Computed values

| compound | space group | theory | result |
|---|---|---|---|
| LiTlI₄ | I4̄, tetragonal | r2SCAN+rVV10 | average Bader charge of Li 0.89 e; average Bader charge of Tl 0.78 e; average Bader charge of I -0.42 e |
| C₁₂H₁₆BN₆NaS₃ | P1̄, triclinic | r2SCAN+rVV10 | enthalpy of formation -0.15 eV/atom |
| CuInSeS | R3m, rhombohedral | r²SCAN | 3d-projected local density of states at the Fermi level per eV per copper atom 0.23; 5s-projected local density of states at the Fermi level per eV per indium atom 0.051; 5p-projected local density of states at the Fermi level per eV per indium atom 0.025; 4p-projected local density of states at the Fermi level per eV per selenium atom 0.28; 3p-projected local density of states at the Fermi level per eV per sulfur atom 0.038 |
| La₃Co₇B₂ | C2/m, monoclinic | r²SCAN | logarithmic derivative of the magnetic moment with respect to volume 2.91; hydrostatic bulk modulus 101 GPa |
| TiGeO₄ | Cmmm, orthorhombic | r²SCAN | shear modulus G 134 GPa; E 338 GPa; Poisson ratio (ν) 0.27; D_calc 5.17 g/cm^3; hydrostatic bulk modulus 236 GPa; universal elastic anisotropy (A_U) 1.5 |
| hexagonal YPdAl | P6̄2m, hexagonal | r²SCAN | enthalpy of formation -0.90 eV/atom |
| Rb₂AgCdF₆ | I4/mmm, tetragonal | r²SCAN | enthalpy of formation -2.36 eV/atom |
| SrRhPtGa₂ | P4/nmm, tetragonal | r²SCAN | 4d-projected local density of states at the Fermi level per eV per strontium atom 0.30; 4d-projected local density of states at the Fermi level per eV per rhodium atom 0.30; 5d-projected local density of states at the Fermi level per eV per platinum atom 0.25; 4s-projected local density of states at the Fermi level per eV per gallium atom 0.064; 4p-projected local density of states at the Fermi level per eV per gallium atom 0.41 |
| TlZnSnCl₅ | C2/c, monoclinic | r2SCAN+rVV10 | V_zz(Sn) -9.15 ×10²¹ V/m²; (V_xx − V_yy)/V_zz at the Sn site 0.15 |
| PbTe₂ | Pa3̄, cubic | r2SCAN+rVV10 | pressure coefficient of the band gap dE_g/dP -103 meV/GPa; theoretical band-gap deformation potential dE_g/d ln V 3.60 eV; theoretical rate of change of the minimum vertical gap with the natural logarithm of volume 4.90 eV; hydrostatic bulk modulus 35.0 GPa |
| HfAuZn₂ | Cmcm, orthorhombic | r²SCAN | shear modulus G 53.7 GPa; E 142 GPa; Poisson ratio (ν) 0.33; D_calc 12.6 g/cm^3; hydrostatic bulk modulus 135 GPa; universal elastic anisotropy (A_U) 0.84 |
| Ca₂Au₂Sn | Immm, orthorhombic | r²SCAN | ε_1 at 633 nm -13; dielectric loss factor ε″ at 633 nm wavelength 15 |